We ran PBE on GeTa$_{2}$C$_{2}$Sn (P3m1) and found that its density of states within about 0.2 eV of the Fermi energy is 0.521 states/eV per atom.
We ran PBEsol on cubic Laves phase HfV$_{2}$ and found that its density of states within about 0.2 eV of the Fermi energy is 2.221 states/eV per atom.
We ran LDA on Zr$_{6}$NiTe$_{2}$ (P$\bar{6}$2m) (+3.6% biaxial strain in the (0001) plane, other dimensions held) and found that its density of states within about 0.2 eV of the Fermi energy is 0.698 states/eV per atom.
We ran vdW-DF on Mg$_{4}$Ag$_{3}$Au (Im$\bar{3}$m) (-2.25% biaxial strain in the (001) plane, other dimensions held) and found that its density of states within about 0.2 eV of the Fermi energy is 0.281 states/eV per atom.
We ran r2SCAN on HfTiSSe3 (P3m1) (remark: doubtful) and found that its density of states within about 0.2 eV of the Fermi energy is 0.107 states/eV per atom.
We ran optB88-vdW on LuCdSn (F$\bar{4}$3m) and found that its density of states within about 0.2 eV of the Fermi energy is 0.671 states/eV per atom and its mean Fermi velocity ⟨v$_{F}$⟩ is 5.855 10⁵ m/s.
We ran PBE on ordered ScTe$_{0.5}$Se$_{0.5}$ (R$\bar{3}$m) (on the lattice of Bi2TeSe) and found that its density of states within about 0.2 eV of the Fermi energy is 1.030 states/eV per atom.
When iridium oxide (P4$_{2}$/mnm) (-1% uniaxial strain along [001]) is calculated with SCAN, the density of states within about 0.2 eV of the Fermi energy is 0.468 states/eV per atom, the strain-induced change in total energy is 1.650 meV per atom and the uniaxial tensile stress (negative in compression) is -5.130 GPa.
When rhombohedral antimony (R$\bar{3}$m) (+1% biaxial strain in the (0001) plane) is calculated with r2SCAN (remark: doubtful), the density of states within about 0.2 eV of the Fermi energy is 0.049 states/eV per atom.
Measurements on SiC (phase not stated) find a shear modulus of 179 GPa (ceramic, 293 K, sintered) and a Young's modulus of 480 GPa. When B1 silicon carbide is calculated with PBE, the density of states within about 0.2 eV of the Fermi energy is 0.150 states/eV per atom, the mean Fermi velocity ⟨v$_{F}$⟩ is 5.172 10⁵ m/s, the Hill-averaged shear modulus G$_{H}$ is 201.5 GPa, the polycrystalline Young's modulus (Hill) is 475.1 GPa, the c$_{11}$ is 384.4 GPa and the c$_{12}$ is 177.9 GPa.
When IrAl6 (I4/mmm) is calculated with PBE, the density of states within about 0.2 eV of the Fermi energy is 0.343 states/eV per atom.
We ran PBEsol on cubic Laves phase YIr$_{2}$ and found that its density of states within about 0.2 eV of the Fermi energy is 0.606 states/eV per atom.
We ran r2SCAN on LaY (P3m1) (+1.5% shear strain between [1-100] and [11-20]) and found that its density of states within about 0.2 eV of the Fermi energy is 1.494 states/eV per atom, its strain-induced change in total energy is 0.348 meV per atom and its τ is 0.221 GPa.
We ran LAK on NbMoPt$_{2}$ (Pm) (-2% biaxial strain in the (001) plane) and found that its density of states within about 0.2 eV of the Fermi energy is 0.725 states/eV per atom.
When TiPdGe$_{2}$ (Pmn2$_{1}$) is calculated with PBEsol, the density of states within about 0.2 eV of the Fermi energy is 0.353 states/eV per atom.
When GdAgGe (P$\bar{6}$2m) is calculated with PBEsol, the density of states within about 0.2 eV of the Fermi energy is 0.156 states/eV per atom, the spin polarization near the Fermi level is -3.75 % and the highest spin moment of any atom is 6.808 μB.
When La$_{2}$FeAlO$_{6}$ (P4/mmm) is calculated with RPBE, the density of states within about 0.2 eV of the Fermi energy is 0.262 states/eV per atom, the spin polarization near the Fermi level is -58.65 % and the highest spin moment of any atom is 2.230 μB.
We ran PBEsol on CsCl-type BeNi (+1.6% biaxial strain in the (001) plane, other dimensions held) and found that its density of states within about 0.2 eV of the Fermi energy is 0.480 states/eV per atom, its mean Fermi velocity ⟨v$_{F}$⟩ is 4.623 10⁵ m/s, its strain-induced change in total energy is 5.094 meV per atom and its average in-plane stress (tensile positive) is 6.136 GPa.
When zinc-blende gallium bismuthide is calculated with PBE, the density of states within about 0.2 eV of the Fermi energy is 0.124 states/eV per atom, the Hill-averaged shear modulus G$_{H}$ is 19.18 GPa, the polycrystalline Young's modulus (Hill) is 48.83 GPa, the c$_{11}$ is 53.51 GPa, the c$_{12}$ is 27.08 GPa and the c$_{44}$ is 24.61 GPa.
When LaAu (Cmcm) (-0.5% biaxial strain in the (001) plane) is calculated with PBEsol, the density of states within about 0.2 eV of the Fermi energy is 0.720 states/eV per atom, the mean Fermi velocity ⟨v$_{F}$⟩ is 4.381 10⁵ m/s, the strain-induced change in total energy is 0.292 meV per atom and the average in-plane stress (tensile positive) is -0.396 GPa.
When La$_{6}$AlSb (P4/mmm) is calculated with PBEsol, the density of states within about 0.2 eV of the Fermi energy is 1.319 states/eV per atom.
We ran r2SCAN on YNbCoAu (Amm2) (-0.75% uniaxial strain along [001]) and found that its density of states within about 0.2 eV of the Fermi energy is 0.467 states/eV per atom, its mean Fermi velocity ⟨v$_{F}$⟩ is 3.819 10⁵ m/s, its strain-induced change in total energy is 0.202 meV per atom and its uniaxial tensile stress (negative in compression) is -0.294 GPa.
When Hf$_{2}$Zr$_{2}$TiN$_{5}$ (R$\bar{3}$m) (-1% biaxial strain in the (0001) plane) is calculated with PBEsol, the density of states within about 0.2 eV of the Fermi energy is 0.355 states/eV per atom, the strain-induced change in total energy is 3.634 meV per atom and the average in-plane stress (tensile positive) is -5.095 GPa.
We ran PBEsol on RuWN$_{2}$ (P4/mmm) and found that its density of states within about 0.2 eV of the Fermi energy is 0.770 states/eV per atom and its mean Fermi velocity ⟨v$_{F}$⟩ is 3.842 10⁵ m/s.